Formula & Space group & System & Theory & Remark & Result \\
\hline
TiWRuCu & P4mm & - & r²SCAN & - & DOS within ~0.2 eV of EF 0.613 states/eV per atom; mean carrier speed at the Fermi energy 3.558 10⁵ m/s \\
B2CTe & R3m & 2D sheet, 1L & r2SCAN+rVV10+SOC & - & DOS within ~0.2 eV of EF 0.162 states/eV per atom \\
Ce2NiSi3 & P-6m2 & (11-20) surface, 4.0 Å film & GGA-PBEsol & - & DOS within ~0.2 eV of EF 1.954 states/eV per atom \\
Ti2GaAl intermetallic & Pmmm & (110)-oriented surface, 6.9 Å thick layer & r²SCAN & - & DOS within ~0.2 eV of EF 1.030 states/eV per atom \\
MnP-type NiSi & Pnma & (100) surface, 13.0 Å film & revPBE & - & DOS within ~0.2 eV of EF 0.455 states/eV per atom \\
rock-salt LaTe & Fm-3m & (110) surface, 9.0 Å film & LDA & doubtful & DOS within ~0.2 eV of EF 0.759 states/eV per atom \\
HfTiB2 (hafnium titanium boride) & Pmn2_1 & (100)-oriented surface, 9.4 Å thick layer & r2SCAN+SOC & - & DOS within ~0.2 eV of EF 0.525 states/eV per atom \\
NbTi intermetallic & Cmmm & (100)-oriented surface, 6.4 Å thick layer & GGA-PBE & - & DOS within ~0.2 eV of EF 1.386 states/eV per atom \\
CuSnO2 (copper tin oxide) & P4mm & 2D sheet, 3 ML & PBE+D3(BJ) & doubtful & DOS within ~0.2 eV of EF 0.349 states/eV per atom \\
PtNiGe (platinum nickel germanide) & Pmmn & (100)-oriented surface, 4.2 Å thick layer & r²SCAN & doubtful & DOS within ~0.2 eV of EF 0.532 states/eV per atom \\
β-NiAs2(010) surface & - & 11.5 Å thick layer & LDA & - & DOS within ~0.2 eV of EF 0.484 states/eV per atom \\
LaMnSi & P4/nmm & (100) surface, 10.0 Å film & AM05 & - & DOS within ~0.2 eV of EF 0.814 states/eV per atom; spin polarization around the Fermi energy -18.32 %; largest atomic spin magnetic moment 2.001 μB \\
PrScAgZn intermetallic & P4mm & - & r²SCAN & - & DOS within ~0.2 eV of EF 1.055 states/eV per atom; mean carrier speed at the Fermi energy 2.723 10⁵ m/s; spin polarization around the Fermi energy 43.47 %; largest atomic spin magnetic moment 2.332 μB \\
Ag3O4 (silver oxide) & P2_1/c & (010)-oriented surface, 4.6 Å thick layer & GGA-PBE & - & DOS within ~0.2 eV of EF 0.999 states/eV per atom \\
RuCuAl2 & P4/mmm & - & GGA-PBE & - & DOS within ~0.2 eV of EF 0.300 states/eV per atom; mean carrier speed at the Fermi energy 6.600 10⁵ m/s \\
MoPt2-type VPt2(010) surface & - & 3.8 Å thick layer & revPBE & - & DOS within ~0.2 eV of EF 1.956 states/eV per atom \\
NiSbS(001) surface & P2_13 & 11.7 Å thick layer & GGA-PBEsol & - & DOS within ~0.2 eV of EF 0.440 states/eV per atom \\
β-brass (CuZn) & Pm-3m & (110) surface, 12.4 Å film & LDA & doubtful & DOS within ~0.2 eV of EF 0.292 states/eV per atom \\
Al2CoCu intermetallic & P4/mmm & (110)-oriented surface, 4.0 Å thick layer & GGA-PBEsol & - & DOS within ~0.2 eV of EF 0.852 states/eV per atom \\
NbW2 intermetallic & P-3m1 & (10-10)-oriented surface, 7.8 Å thick layer & GGA-PBEsol & - & DOS within ~0.2 eV of EF 0.886 states/eV per atom \\
rutile RuO2 & - & - & r²SCAN & - & DOS within ~0.2 eV of EF 0.478 states/eV per atom \\
Fe3Sn intermetallic & Fm-3m & (110)-oriented surface, 6.3 Å thick layer & GGA-PBEsol & - & DOS within ~0.2 eV of EF 0.981 states/eV per atom; spin polarization around the Fermi energy -44.46 %; largest atomic spin magnetic moment 2.517 μB \\
TaSi3C4 & P3m1 & (11-20) surface, 7.9 Å film & GGA-PBEsol & - & DOS within ~0.2 eV of EF 0.175 states/eV per atom \\
RuNiSi (ruthenium nickel silicide) & P-62m & - & r²SCAN & - & DOS within ~0.2 eV of EF 1.020 states/eV per atom \\
Zr2CO(10-10) surface & R-3m & 4.7 Å thick layer & LDA & - & DOS within ~0.2 eV of EF 0.704 states/eV per atom \\
ScHfSi (scandium hafnium silicide) & P6_3/mmc & (10-10)-oriented surface, 16.1 Å thick layer & GGA-PBE & - & DOS within ~0.2 eV of EF 0.989 states/eV per atom \\
CoFe intermetallic & Cmmm & (100)-oriented surface, 8.4 Å thick layer & PBE+rVV10L & - & DOS within ~0.2 eV of EF 1.014 states/eV per atom; largest atomic spin magnetic moment 2.876 μB \\
IrWO5 (iridium tungsten oxide) & Amm2 & (110)-oriented surface, 5.5 Å thick layer & GGA-PBE & - & DOS within ~0.2 eV of EF 0.640 states/eV per atom \\
CoNi2Si6 & P-3m1 & (11-20) surface, 3.8 Å film & GGA-PBE & doubtful & DOS within ~0.2 eV of EF 0.436 states/eV per atom \\
PtNiSi2 (platinum nickel silicide) & Pmn2_1 & - & WC & - & DOS within ~0.2 eV of EF 0.282 states/eV per atom \\
FeNi3B2 (iron nickel boride) & Fmm2 & (110)-oriented surface, 5.4 Å thick layer & GGA-PBE & - & DOS within ~0.2 eV of EF 0.866 states/eV per atom; spin polarization around the Fermi energy -48.88 %; largest atomic spin magnetic moment 2.597 μB \\
AgCuAl2 intermetallic & P4mm & (110)-oriented surface, 8.0 Å thick layer & GGA-PBEsol & - & DOS within ~0.2 eV of EF 0.372 states/eV per atom \\